Calculated properties

compound	space group	method	mean density of states in a window of roughly ±0.2 eV centred on EF [states/eV per atom]
Ti4N3	R-3m, rhombohedral	r2SCAN+SOC	0.510